Calculations on LiYF4 (I41/a) (at 300 K) with r2SCAN meta-GGA yield a grain-interior phonon thermal conductivity parallel to a at 100 nm grain size of 3.6 W m-1 K-1, a lattice thermal conductivity along the b axis within a single 100 nm grain of 3.6 W m-1 K-1 and an intragrain lattice thermal conductivity along c for a grain size of 100 nm of 4.9 W m-1 K-1.